Computed values

defect pyrochlore KNbO$_3$, niobium-site hafnium (HfNb), substituted fraction x = 1/8 / r2SCAN / cell spin magnetic moment 1 μ_B / largest atomic spin magnetic moment 0.068 μ_B
sanmartinite (ZnWO$_4$), zinc-site phosphorus (PZn), substituted fraction x = 1/8 / HLE16 / cell spin magnetic moment 1.002 μ_B / largest atomic spin magnetic moment 0.911 μ_B
rock-salt ZnO, zinc-site silicon (SiZn), substituted fraction x = 1/16 / PBEsol (remark: doubtful: the moment doesn't fit the electron count, so bands are partly filled on this k-mesh) / cell spin magnetic moment 0.566 μ_B / largest atomic spin magnetic moment 0.038 μ_B
dolomite-type MnB$_2$SnO$_6$, boron-site gallium (GaB), substituted fraction x = 1/8 / LDA / cell spin magnetic moment 20 μ_B / largest atomic spin magnetic moment 4.467 μ_B
AgMnInTe3 (P1), neutral Ag vacancy, 36-atom cell / r2SCAN+rVV10 (remark: doubtful) / cell spin magnetic moment 0.118 μ_B / largest atomic spin magnetic moment 4.485 μ_B
HfS$_3$ (P2$_1$/m), hafnium-site iridium (IrHf), 25% Ir doping / r2SCAN+D3(BJ) / cell spin magnetic moment 1 μ_B / largest atomic spin magnetic moment 0.384 μ_B
ZrSiO$_4$ (I4$_1$/amd), silicon-site beryllium (BeSi), 25% Be doping / WC / cell spin magnetic moment 2 μ_B / largest atomic spin magnetic moment 0.228 μ_B
HfO$_2$ (P4$_2$/nmc), hafnium-site iridium (IrHf), substituted fraction x = 1/8 / SCAN / cell spin magnetic moment 1 μ_B / largest atomic spin magnetic moment 0.733 μ_B
CaLaPt$_4$In$_2$ (P$\bar{6}$m2), platinum-site iron (FePt) (next to 3 Ca, 3 In, 1 La and 4 Pt), substituted fraction x = 1/16 / HSE06 (remark: doubtful) / cell spin magnetic moment 3.153 μ_B
Sc$_3$Ga$_2$Al$_3$N$_8$ (P3m1), gallium-site iron (FeGa) (site 2 of 2), substituted fraction x = 1/6 / r2SCAN+rVV10 / cell spin magnetic moment 5 μ_B / largest atomic spin magnetic moment 3.778 μ_B
LaTlI, lanthanum-site radium (RaLa) in a sheet, substituted fraction x = 1/8 / r2SCAN+D3(BJ) (remark: doubtful: the moment doesn't fit the electron count, so bands are partly filled on this k-mesh) / cell spin magnetic moment 0.508 μ_B / largest atomic spin magnetic moment 0.029 μ_B
Na2ThF6 (P321), S substituting for F (3-fold site), 1 in 18 / r2SCAN / cell spin magnetic moment 1 μ_B / largest atomic spin magnetic moment 0.729 μ_B
TlGeF$_2$Br (P$\bar{1}$), neutral thallium vacancy (VTl), cell size N$_{atoms}$ = 30 / LDA / cell spin magnetic moment 1 μ_B / largest atomic spin magnetic moment 0.414 μ_B
InNbO4 (P2/c), Li substituting for In, 1 in 8 / r2SCAN+rVV10 / cell spin magnetic moment 2 μ_B / largest atomic spin magnetic moment 0.641 μ_B
Ti$_5$Te$_4$ (I4/m), titanium-site cobalt (CoTi) (12-fold site), 20% Co doping / HSE06 / cell spin magnetic moment 2.66 μ_B / largest atomic spin magnetic moment 1.975 μ_B
corundum-type In$_2$O$_3$ (R$\bar{3}$c), indium-site gold (AuIn), 25% Au doping / r2SCAN / cell spin magnetic moment 2 μ_B / largest atomic spin magnetic moment 0.885 μ_B
Cs$_2$RbFeF$_6$ (Fm$\bar{3}$m), neutral fluorine vacancy (VF), cell size N$_{atoms}$ = 30 / PBEsol / cell spin magnetic moment 14 μ_B / largest atomic spin magnetic moment 3.923 μ_B
Mg$_6$S$_5$Se (C2/m), selenium-site arsenic (AsSe), substituted fraction x = 1/6 / HISS / cell spin magnetic moment 1 μ_B / largest atomic spin magnetic moment 0.462 μ_B
CuSe2Br (P21/c), As substituting for Se (site 1 of 2), 1 in 16 / LDA (remark: doubtful: the moment doesn't fit the electron count, so bands are partly filled on this k-mesh) / cell spin magnetic moment 0.860 μ_B / largest atomic spin magnetic moment 0.123 μ_B
pyrite-type ZnO$_2$, zinc-site iridium (IrZn), substituted fraction x = 1/8 / LDA / cell spin magnetic moment 0.997 μ_B / largest atomic spin magnetic moment 0.089 μ_B
In3SeF7, neutral F vacancy (site 1 of 3) in a sheet, 33-atom cell / HISS (remark: doubtful) / cell spin magnetic moment 1 μ_B
ScAlN$_2$ (P4mm), neutral aluminum vacancy (VAl) (site 1 of 3), cell size N$_{atoms}$ = 48 / r2SCAN+D3(BJ)-ATM (remark: doubtful: the moment doesn't fit the electron count, so bands are partly filled on this k-mesh) / cell spin magnetic moment 1.165 μ_B / largest atomic spin magnetic moment 0.164 μ_B
K$_3$Cd$_3$OCl$_8$ (P1), distant dopant pair / PBEsol / cell spin magnetic moment 2 μ_B / largest atomic spin magnetic moment 0.751 μ_B
rhombohedral Al4C3 (R-3m), Mn substituting for Al (site 2 of 2), 1 in 16 / PBEsol / cell spin magnetic moment 4 μ_B / largest atomic spin magnetic moment 3.345 μ_B
Ruddlesden–Popper Sr$_3$Ti$_2$O$_7$ (I4/mmm), titanium-site magnesium (MgTi), substituted fraction x = 1/8 / r2SCAN+D3(BJ) / cell spin magnetic moment 2 μ_B / largest atomic spin magnetic moment 0.363 μ_B
ZrS$_3$ (P2$_1$/m), sulfur-site iron (FeS) (site 1 of 3), 8.33% Fe doping / r2SCAN / cell spin magnetic moment 2 μ_B / largest atomic spin magnetic moment 2.578 μ_B
InAl$_5$P$_6$ (C222), neutral phosphorus vacancy (VP) (next to 4 Al), cell size N$_{atoms}$ = 24 / revTPSS / cell spin magnetic moment 0.998 μ_B / largest atomic spin magnetic moment 0.064 μ_B
cubic double perovskite Sr$_2$AlNbO$_6$, niobium-site gallium (GaNb), substituted fraction x = 1/4 / WC (remark: doubtful: the moment doesn't fit the electron count, so bands are partly filled on this k-mesh) / cell spin magnetic moment 1.307 μ_B / largest atomic spin magnetic moment 0.099 μ_B
BaPb$_2$I$_6$ (R$\bar{3}$m), neutral iodine-on-lead antisite (IPb), cell size N$_{atoms}$ = 36 / LDA / cell spin magnetic moment 1 μ_B / largest atomic spin magnetic moment 0.202 μ_B
4H-GeC, neutral germanium vacancy (VGe) (site 1 of 2), cell size N$_{atoms}$ = 32 / PBEsol+D3(BJ) (remark: doubtful: the moment doesn't fit the electron count, so bands are partly filled on this k-mesh) / cell spin magnetic moment 0.500 μ_B / largest atomic spin magnetic moment 0.169 μ_B
Rb4KNaSb2 (P-6m2), Sn substituting for Sb (next to 3 K and 8 Rb), 1 in 8 / MS0 / cell spin magnetic moment 1.003 μ_B / largest atomic spin magnetic moment 0.307 μ_B
TeSe$_3$O (P1), selenium-site iodine (ISe) (site 4 of 6), substituted fraction x = 1/18 / r2SCAN / cell spin magnetic moment 1 μ_B / largest atomic spin magnetic moment 0.281 μ_B